pseudomorphic Ni/TiN(111) with a clean, Ti-terminated substrate was studied in rev-vdW-DF2 (remark: the same calculation in r2SCAN+rVV10 missed its lab check on wetting; the program warned about an electronic state; the slab's magnetism may be an artefact), where its first-layer binding energy per atom with respect to isolated gas-phase atoms (positive if bound) equals 5.15 eV.